{"formula": "ordered K1.25Na0.75O", "sg": "P-43m", "xc": "GGA-PBE", "remark": "doubtful: the cell and its end members may not have kept one structure", "ΔE_mix vs. Fm-3m Na2O and Fm-3m K2O [meV per atom]": 65.45}